When ordered Ba$_{0.75}$Sr$_{0.25}$S (Pm$\bar{3}$m) is calculated with PBE+D3 (remark: doubtful), the energy of mixing from SrS and BaS in the Fm-3m structure is -68.53 meV/atom.